{"formula": "Hg4BClF3", "sg": "P1", "xc": "r2SCAN+rVV10", "density [g cm⁻³]": 8.01, "E_compound − E_competing phases [meV atom⁻¹]": 42, "E_coh [eV atom⁻¹]": 2.93, "total DOS at the Fermi energy [per eV per atom]": 0.08}